Simulation summary

We ran PBEsol on HSE06 geometries on a defect pair of Al substituting for Si and interstitial O in 4H-silicon carbide (4H polytype, charge 0, spin 1/2, on the quasi-cubic site of Si, about Cs symmetry, nucleus: Si with 1 O at 1.67 Å and 3 C at 1.83 to 1.85 Å, 2.63 Å from the atom with the most spin) (remark: the isotropic part lacks core polarization) and found that its ²⁹Si isotropic hyperfine coupling constant is -49.8 MHz and its anisotropic part b of the silicon-29 hyperfine interaction (where A∥ = a + 2b) is -3.59 MHz.
We ran HSE on Al at a substitutional site in cubic diamond (carbon) (net spin 1 μB at charge 0 and 0 μB at charge -1) (remark: such energies were too low in their lab check) and found that its vertical PL energy, conduction band electron captured by the defect at q = 0 is 4.15 eV, its E_opt (vertical), electron photoionization to the conduction band from charge -1 is 4.59 eV, its photon energy of vertical emission on hole capture at charge -1, if radiative is 0.70 eV and its vertical photoionisation energy for hole release from charge state 0 is 1.15 eV.
When a Zn atom (bonded to 4 O; to 5 O without the defect; 2.42 Å from the defect) at an O vacancy holding one H (charge -1; as H on metal; the missing O was bonded to 1 In, 2 Ga and 1 Zn; nearest metals Ga at 1.8 Å, Ga at 2.1 Å, In at 2.3 Å, Zn at 2.4 Å and In at 3.7 Å) in non-crystalline InGaZnO₄ is calculated with HSE06 on r2SCAN geometries (remark: such values missed their lab check; a learned potential made the glass; metals trap two of the electrons, and in HSE06 such forms are almost never as stable as charge +1), the ⁶⁷Zn quadrupolar coupling constant C_Q is 21.5 MHz.
When the gas-phase reaction Ir(MeCp)(cod) → Ir(cod) + MeCp (cod: 1,5-cyclooctadiene) is calculated with PBE0-D3(BJ), the r_min(Ir–C), leaving ligand, reactant is 2.183 Å, the longest Ir–C distance to the leaving group in the reactant is 2.278 Å, the total Mayer-Wiberg bond order to the leaving ligand is 1.24, the Bader charge of the leaving ligand in the reactant is -0.23 e and the electronic dissociation energy to unrelaxed fragments is 523 kJ/mol.
When HfO₂:Sc (6.25 cat%) in the monoclinic P21/c phase with compensating V_O on 1.56% of sites (clamped to the polar phase's (001) plane at -1% biaxial strain, in its own lowest orientation, one quasi-random Hf30Sc2O63 cell) is calculated with DFT-LDA (remark: not checked against measurements), the average low-frequency dielectric constant at constant strain is 16.8, the out-of-plane static permittivity at fixed strain, long axis along the film normal and twofold axis in plane is 14.4, the average high-frequency dielectric constant ε∞ is 4.97, the minimum principal static dielectric constant (clamped, constant strain) is 14.1, the intermediate principal static dielectric constant (strain-clamped) is 17.7 and the greatest principal value of the static relative permittivity tensor at zero strain change is 18.5.
We ran r2SCAN+rVV10//rev-vdW-DF2 on θ-CuAl₂(001), Al-terminated: cyclo[CCH₂CH₂CHCHCH₂CH₂CH]* → cyclo[CCH₂CH₂CHCHCHCH₂CH]* + H* (remark: not checked against measurements) and found that its ΔE_rxn (species adsorbed separately) is 0.45 eV.
When a free-standing (010) film of 4 cation layers cut from polar orthorhombic (Pca21) HfO2 (polar axis c, with 2 H2O taken up on each face per 26 Å² cell) is calculated with HSE06 on r2SCAN+rVV10 geometries (remark: the same calculation in r2SCAN+rVV10 missed its lab check), the surface formation energy (mean of both faces, relative to the crystal and free H2O at 0 K) is -0.07 J/m^2 and the average adsorption energy E_ads per H₂O molecule, referenced to the clean slab (negative if favourable) is -1.632 eV.
We ran r2SCAN-D4/SMD//B3LYP-D4 on the aqueous oxidation of the Si-C bond of SiF3-CH3 (a cluster model of a low-k organosilicate) by H2SO5 (3 further explicit waters, etchant at 1 mol/L, its parts already together, an alternative to the lowest path found, one-step oxidation) (remark: this method missed its lab check) and found that its Gibbs free energy barrier at 25 °C (largest rise from the reactants or any preceding minimum) is 105.8 kJ/mol.
When an ordered monolayer of the carboxylic acid C13H10O2 (R-COOH → RCOO* + ½ H2, R = biphenyl-4-yl) on clean copper (111) surface (5.21 molecules per nm², 2 per cell) is calculated with r2SCAN+rVV10 on rev-vdW-DF2 geometries (remark: not checked against measurements), the SAM formation energy per molecule vs the unfunctionalized surface and gas-phase precursor (negative if exothermic) is -1.42 eV and the bare-substrate work function is 4.97 eV.
When the nearest metal to an H on metal at an O vacancy holding one H (charge -1; with two electrons trapped on metals) in non-crystalline In–Ga–Zn oxide with [In]:[Ga]:[Zn] = 1:3:6 is calculated with r2SCAN ΔSCF (remark: not checked against measurements; a learned potential made the glass; without the cell's charged background, about 0.2 eV higher per unit of positive charge; some sites may ionize in a larger cell; some sites include a lasting rearrangement of the glass; most sites are probably less stable than at charge +1), the average Zn 2p chemical shift at 4 zinc sites from the mean zinc binding energy in the defect-free film is -0.09 eV, the lowest Zn 2p binding energy shift among 4 Zn sites with respect to the Zn average in the defect-free film is -0.31 eV and the XPS binding-energy shift of Zn 2p from the zinc average in the defect-free film (highest value among 4 sites where the probed atom is Zn) is -0.01 eV.
When Hf4NiP [P4/mcc] (r2SCAN structure) is calculated with PBEsol + Boltzmann transport with a constant mean free path (remark: not checked against measurements), the orbital MR (B ⊥ I, Bλ = 100 T nm, three-axis average) is 4.5 %, the orbital MR (B ⊥ I, Bλ = 1000 T nm, three-axis average) is 100 %, the orbital magnetoresistance with field parallel to current (average of three axes, B times mean free path = 100 T nm) is 1.9 % and the orbital magnetoresistance with field parallel to current (average of three axes, B times mean free path = 1000 T nm) is 30 %.
We ran r2SCAN ΔSCF on r2SCAN+rVV10 geometries on a C atom (in CH3AlCl; bonded to 3 H and Al) of reacted AlMe2Cl (split into CH3AlCl2 (with Cl from the slab, with no bond to the surface) and CH3 (on Si)) on Cl-covered Si(100)-p(2×1) with all dimers doubly occupied (one Cl per dimer Si) (coverage 0.85 per nm²) (remark: not checked against measurements; other products may be lower) and found that its C 1s photoelectron binding-energy shift ΔEb, taking C bonded to 3 H and Al in gaseous AlCl(CH3)2 as zero is -0.86 eV, its initial-state part of the C 1s shift (relative to C bonded to 3 H and Al in gaseous AlMe2Cl) is 0.38 eV and its final-state (screening) part of the C 1s shift (relative to C bonded to 3 H and Al in gaseous AlMe2Cl) is -1.24 eV.
We ran LAK on r2SCAN geometries on an O atom (bonded to 2 Ga and 1 Zn; 3.23 Å from the defect) at interstitial H (charge -1; as H on metal; nearest metals Zn at 1.6 Å, Ga at 1.8 Å, Zn at 2.8 Å, Zn at 2.9 Å and Ga at 2.9 Å) in non-crystalline In–Ga–Zn oxide with [In]:[Ga]:[Zn] = 1:3:2 (remark: such values missed their lab check; a learned potential made the glass; usually not the lowest form at this charge) and found that its ¹⁷O quadrupolar coupling constant C_Q is 4.60 MHz.
When N atoms dispersed at random in the lattice interstices of rhodium [Fm3̄m, #225] (12.0 per 100 lattice sites) is calculated with r2SCAN on PBEsol geometries, the approx. Rh share of PDOS(EF) is 99 % and the approx. N share of PDOS(EF) is 1 %.
We ran HSE06 on r2SCAN+rVV10 geometries on h-BN-like GaN with 41.7% Sc substitution on the cation sublattice, layers constrained to be planar (clamped to the wurtzite phase's (0001) plane at +2% biaxial strain, one quasi-random Ga28Sc20N48 cell) (remark: this method missed its lab check) and found that its calculated band gap Eg (counting any defect levels) is 2.90 eV.
When surface decomposition of HCO* to CH* + O* on the Al termination of Al₃Ti(110) is calculated with r2SCAN+rVV10//rev-vdW-DF2 (remark: the same calculation in rev-vdW-DF2 missed its lab check), the barrier height from the adsorbed reactant to the transition state is 0.16 eV.
When an O atom (bonded to 4 In; 3.84 Å from the defect) at interstitial H (charge -1; as H on metal; nearest metals In at 1.7 Å, Zn at 2.8 Å, In at 3.1 Å, Ga at 3.2 Å and Ga at 3.2 Å) in non-crystalline In–Ga–Zn oxide with [In]:[Ga]:[Zn] = 3:2:1 is calculated with r²SCAN (remark: such values missed their lab check; a learned potential made the glass; usually not the lowest form at this charge; the sign means little, as η is near 1), the ¹⁷O quadrupolar coupling constant C_Q is -2.46 MHz and the EFG asymmetry parameter η is 0.92.
We ran dielectric-dependent range-separated hybrid r2SCAN on N_S in free-standing monolayer 2H-WS₂ and found that its equilibrium charge state at midgap is -1 e, its most positive thermodynamically stable charge is 1 e and its most negative stable charge state is -1 e.
When (cyclopentadienyl)tris(dimethylamido)hafnium adsorbed on Cu2O(100) with 5.6 bridging OH per nm² (a model of copper's native oxide) (1.43 nm² cell) is calculated with transition-state theory on HSE06-D3(BJ)//r2SCAN+rVV10 (remark: not checked against measurements), the molecular desorption activation energy from the local Arrhenius slope at 250 °C is 1.25 eV, the log10[k_des,mol (s⁻¹)] at 150 °C is 4.7, the log10[k_des,mol (s⁻¹)] at 250 °C is 7.6, the log10[k_des,mol (s⁻¹)] at 350 °C is 9.5 and the log10[k_des,mol (s⁻¹)] at 450 °C is 10.8.
When the reaction Al(HCOO)2* + F* + HCOOH(g) → Al(HCOO)3* + HF(g) at a top Al atom (originally bonded to 4 F and 2 O) on AlOF in the amorphous phase (in a rebuilt form of the surface, 1.39 nm² cell) is calculated with r2SCAN+rVV10 (remark: not checked against measurements; a state may be metastable; one site of one small amorphous model), the reaction energy of ligand uptake is 0.68 eV.
When vanadium substituting for B in h-boron nitride [P6₃/mmc, #194] is calculated with HSE (remark: this method missed its lab check), the lowest stable charge state is -1 e.
When tetragonal (P42/nmc) Hf0.5Zr0.5O2 with Mg on 3.12% of the cation sites and compensating vacancies on 1.56% of the O sites (clamped to the polar phase's (111) plane at +3% biaxial strain, in its own lowest orientation, one quasi-random Zr16Hf15MgO63 cell) is calculated with r2SCAN+rVV10 (remark: the tetragonal cell is distorted, and is tetragonal only on average), the volume/cation is 34.08 Å^3 and the σ∥ (mean in-plane stress, tensile positive) is 4.3 GPa.
When the reaction Ru(cyclo[CCHCHCHCHCH])(tmm)* → Ru(tmm)* + cyclo[CCHCHCHCHCH]* on Ru(0001) (tmm: trimethylenemethane) is calculated with harmonic transition-state theory on rev-vdW-DF2 (remark: this method missed its lab check on barriers), the log10(k1/s⁻¹), forward step, T = 200 °C is 4.1, the log10(k1/s⁻¹), forward step, T = 300 °C is 5.7, the log10(k1/s⁻¹), forward step, T = 400 °C is 6.8 and the log10 of the site-normalized backward rate constant in s⁻¹ at unit coverages, 300 °C is 10.8.
When gaseous Ge(SiMe3)Cl3 (name: trichloro(trimethylsilyl)germane) is calculated with ωB97M-V without VV10//ωB97X-D3(BJ), the dipole moment μ is 4.78 D.